Simulation summary

| Formula | Symmetry | System | Method | Remark | Result |
|---|---|---|---|---|---|
| Ca4PdN2 | Cmcm | P on N's site, in the growth that favours it most | r2SCAN with HSE06 band edges | - | formation energy (charge +1, Fermi level at VBM) 0.87 eV; formation energy (charge 0, Fermi level at VBM) 1.12 eV |
| Zr(PO₄)F | C2/c | S at the F position, growth conditions giving the lowest defect formation energy | r2SCAN with HSE06 band edges | further charges may be stable | formation energy (charge +1, Fermi level at VBM) 0.25 eV |
| TiGeO₄ | P2₁/c | Sb at the Ge position, growth conditions giving the lowest defect formation energy | r2SCAN with HSE06 band edges | further charges may be stable | formation energy (charge +1, Fermi level at VBM) -2.33 eV; formation energy (charge 0, Fermi level at VBM) 0.67 eV |
| BiTa7O19 | P-6c2 | Ni on Ta's site, site 2c at 1/3 2/3 0, in the growth that favours it most | r2SCAN with HSE06 band edges | further charges may be stable | formation energy (charge +2, Fermi level at VBM) 1.86 eV |